First-principles data

Q: What does PET-OMat-S (machine-learned potential) give for W2ReS6O3 (Cmmm, No. 65)?
A: The volume is 22.8 Å³/atom.

Q: What does r2SCAN give for GaB$_{4}$N$_{5}$ (R3m)?
A: The volume is 6.9 Å³/atom.